At the MS2 level, rhombohedral As3 Bi2 Ga3 In2 (R3m, no. 160) (remark: doubtful: it includes the strain energy of another functional's geometry) shows an E_form of 0.0 eV per atom. At the DFT (PBEsol) level, monoclinic Ge3 S2 Se1 (P2/m, no. 10) shows an E_form of -0.3 eV per atom. At the MACE-MPA-0 (machine-learned potential) level, tetragonal Ag1 Cd2 H3 O1 (P4/mmm, no. 123) shows an E_form of 0.0 eV per atom. At the DFT (PBEsol) level, tetragonal O6 Os1 Sr2 Zn1 (P4/mmm, no. 123) (remark: doubtful: it includes the strain energy of another functional's geometry) shows an E_form of -1.9 eV per atom. According to rev-vdW-DF2, rhombohedral Bi1 Ge1 Sb1 Te4 (R3m, no. 160) has an E_form of -0.1 eV per atom. At the PET-OMat-S (machine-learned potential) level, orthorhombic Co3 Ni1 Ti2 (Amm2, no. 38) shows an E_form of -0.3 eV per atom. According to PBE+U, Y4Mn3ZnO12 (P-1) has an E_form of -3.0 eV per atom. According to r2SCAN meta-GGA, cubic C1 Cr2 N1 Sc6 (Fm-3m, no. 225) has an E_form of -0.6 eV per atom. At the AM05 level, orthorhombic Mo1 N3 Ti1 V1 (Imm2, no. 44) shows an E_form of -1.2 eV per atom. At the PET-OMat-S (machine-learned potential) level, orthorhombic Ge1 Se1 Sn1 Te1 (Pmn2₁, no. 31) (remark: doubtful: it includes the strain energy of another functional's geometry) shows an E_form of -0.2 eV per atom. At the r2SCAN meta-GGA level, tetragonal Al1 Cu1 O2 (P4mm, no. 99) (remark: doubtful: it includes the strain energy of another functional's geometry) shows an E_form of -1.4 eV per atom. According to SevenNet-0 (machine-learned potential), Ag11CuSn4 (Pm) has an E_form of 0.0 eV per atom. According to DFT (PBEsol), Na4RuIrO6 (C2) has an E_form of -1.3 eV per atom. At the SevenNet-l3i5 (machine-learned potential) level, tetragonal Al5 Sn2 (I4/mmm, no. 139) shows an E_form of 0.1 eV per atom. According to AM05, orthorhombic Cs1 Lu1 O6 Ti2 (Amm2, no. 38) (remark: doubtful: it includes the strain energy of another functional's geometry) has an E_form of -3.0 eV per atom. At the DFT (PBEsol) level, tetragonal Al1 O6 Sc2 Ti1 (P4/mmm, no. 123) shows an E_form of -2.9 eV per atom.